an interstitial O2 molecule in amorphous InGaZnO4 (cooled at 3 K/ps), Fermi level at the conduction band minimum, against O2 gas by r2SCAN meta-GGA (remark: a learned potential made the glass; not checked against measurements, and a related check on crystals missed; without dispersion) => standard deviation of the defect formation energy over void-adjacent sites (q = 0) 0.15 eV, standard deviation of the defect formation energy over void-adjacent sites (q = -1) 0.17 eV, standard deviation of the defect formation energy over void-adjacent sites (q = -2) 0.28 eV